Computed values

Cl transport along the Σ7 symmetric tilt grain boundary of fcc Rh (boundary plane (321), tilt axis [-111]) by PBEsol (remark: the same calculation in r2SCAN missed its lab check) -> activation energy including any defect formation (along [-111]) 1.90 eV, activation energy including any defect formation (along [1-45]) 2.00 eV, activation energy in the easiest direction minus the bulk's -1.28 eV, activation energy in the easiest direction minus the bulk's, plus the segregation energy -2.89 eV
Hf diffusion along the Σ11 [1-10] symmetric tilt boundary with a (113) boundary plane in fcc Ir by r2SCAN (remark: this method missed its lab check) -> activation energy including any defect formation (along [1-10]) 2.90 eV, activation energy including any defect formation (along [33-2]) 3.82 eV, activation energy in the easiest direction minus the bulk's -1.28 eV, activation energy in the easiest direction minus the bulk's, plus the segregation energy -1.58 eV